Computed values

Crystal	Symmetry	Case	Theory	Remark	Result
TaCo3	Fmmm, #69	-	DFT-HSE06	-	average DOS within approximately ±0.4 eV of the Fermi level 0.366 states/eV per atom; degree of spin polarisation around EF -18.11 %; highest spin magnetic moment among all atomic sites 1.771 Bohr magnetons
Hf4TaW3Si4	I-42m, #121	-	HISS	-	average DOS within approximately ±0.4 eV of the Fermi level 0.342 states/eV per atom
Ta3Mo3Al2C4	P3m1	-	DFT-PBEsol	-	average DOS within approximately ±0.4 eV of the Fermi level 0.572 states/eV per atom; Hill shear modulus 126.8 GPa; Young's modulus (Voigt–Reuss–Hill average) 321.7 GPa; elastic constant C11 383.9 GPa; elastic constant C12 165.2 GPa; elastic constant C13 151.5 GPa
D022 TiAl3	-	-	rSCAN	-	average DOS within approximately ±0.4 eV of the Fermi level 0.430 states/eV per atom
VWMo2Si8	Pmmm, #47	-	DFT-PBEsol	-	average DOS within approximately ±0.4 eV of the Fermi level 0.255 states/eV per atom; Hill shear modulus 168.8 GPa; Young's modulus (Voigt–Reuss–Hill average) 400.8 GPa; Poisson's ratio from the Hill-averaged bulk and shear moduli 0.187; polycrystalline longitudinal elastic wave velocity vl 7.985 km s⁻¹; polycrystalline transverse sound velocity 4.954 km s⁻¹
InAlGa2P2Bi2	Amm2, #38	-	DFT-r2SCAN	-	average DOS within approximately ±0.4 eV of the Fermi level 0.067 states/eV per atom; largest normal-mode wavenumber at the simulation cell's Brillouin-zone center 348.5 1/cm; InGa3P2Bi2–InAl3P2Bi2 mixing energy (Amm2 endmembers as reference) 2.364 meV atom⁻¹
WAlS3O	P-1, #2	-	DFT-PBEsol	-	average DOS within approximately ±0.4 eV of the Fermi level 0.340 states/eV per atom; Hill shear modulus 44.18 GPa; Young's modulus (Voigt–Reuss–Hill average) 105.7 GPa; largest normal-mode wavenumber at the simulation cell's Brillouin-zone center 698.0 1/cm; Poisson's ratio from the Hill-averaged bulk and shear moduli 0.196; polycrystalline longitudinal elastic wave velocity vl 4.756 km s⁻¹
Cr2FeAl	Pmmm, #47	-	optB88-vdW	doubtful	average DOS within approximately ±0.4 eV of the Fermi level 0.887 states/eV per atom; degree of spin polarisation around EF -45.31 %; highest spin magnetic moment among all atomic sites 1.342 Bohr magnetons
Ta2VC3	P4/nmm, #129	fixed Ta2NbC3 cell	WC	-	average DOS within approximately ±0.4 eV of the Fermi level 0.469 states/eV per atom
CaLaRhPd	C2	-	DFT-r2SCAN	-	average DOS within approximately ±0.4 eV of the Fermi level 0.349 states/eV per atom; largest normal-mode wavenumber at the simulation cell's Brillouin-zone center 186.8 1/cm
CuAuSb4	Fdd2, #43	-	r2SCAN+SOC	-	average DOS within approximately ±0.4 eV of the Fermi level 0.408 states/eV per atom; CuSb2–AuSb2 mixing energy (Pnnm endmembers as reference) -4.895 meV atom⁻¹
V2Cu3Pd3	C222	-	DFT-HSE06	not the ground state	average DOS within approximately ±0.4 eV of the Fermi level 0.301 states/eV per atom; degree of spin polarisation around EF 20.26 %; highest spin magnetic moment among all atomic sites 2.433 Bohr magnetons
AgNi2Au2Sn	Imm2, #44	-	rMS-RPBEl	-	average DOS within approximately ±0.4 eV of the Fermi level 0.759 states/eV per atom
Pd2Au7	P-31m	-	DFT (LDA)	-	average DOS within approximately ±0.4 eV of the Fermi level 0.382 states/eV per atom
hexagonal Pd2Ge	P-62m, #189	-	BEEF-vdW	-	average DOS within approximately ±0.4 eV of the Fermi level 0.259 states/eV per atom
Ni2AuZn	C2/m	-	DFT-PBEsol	-	average DOS within approximately ±0.4 eV of the Fermi level 1.012 states/eV per atom; degree of spin polarisation around EF -27.36 %; highest spin magnetic moment among all atomic sites 0.263 Bohr magnetons
Y2Ag4GaSi3	Amm2, #38	-	DFT (LDA)	-	average DOS within approximately ±0.4 eV of the Fermi level 0.272 states/eV per atom
LaMn2Ge2N	Cmmm, #65	biaxially strained by +2% in the (001) plane, cell otherwise fixed	DFT-PBEsol	-	average DOS within approximately ±0.4 eV of the Fermi level 0.659 states/eV per atom; largest normal-mode wavenumber at the simulation cell's Brillouin-zone center 480.8 1/cm; highest spin magnetic moment among all atomic sites 2.272 Bohr magnetons; E_strain 11.10 meV atom⁻¹; average in-plane normal stress (+ tensile, − compressive) 5.762 GPa
Pd7PtB4	Cm, #8	-	DFT-r2SCAN	-	average DOS within approximately ±0.4 eV of the Fermi level 0.256 states/eV per atom; largest normal-mode wavenumber at the simulation cell's Brillouin-zone center 671.7 1/cm; Pd2B–Pt2B mixing energy (Pnnm endmembers as reference) -12.74 meV atom⁻¹
AlPt	P4/mmm, #123	-	DFT-HSE06	-	average DOS within approximately ±0.4 eV of the Fermi level 0.272 states/eV per atom; largest normal-mode wavenumber at the simulation cell's Brillouin-zone center 278.3 1/cm
Pt4Pd6LiZn	I4/mmm, #139	-	BEEF-vdW	-	average DOS within approximately ±0.4 eV of the Fermi level 1.224 states/eV per atom
Ni2PtAg3Bi6	R-3, #148	(0001) in-plane biaxial strain of -0.5%	AM05	-	average DOS within approximately ±0.4 eV of the Fermi level 0.402 states/eV per atom
HfZrZnN	C2/m, #12	-	HSE12s	-	average DOS within approximately ±0.4 eV of the Fermi level 0.342 states/eV per atom; Hf2ZnN–Zr2ZnN mixing energy (R-3m endmembers as reference) -4.625 meV atom⁻¹
Rh5PtAu2Zn4	I4/mmm	-	r2SCAN+SOC	-	average DOS within approximately ±0.4 eV of the Fermi level 0.901 states/eV per atom; Pt3AuZn2–Rh3AuZn2 mixing energy (P4/mmm endmembers as reference) -4.447 meV atom⁻¹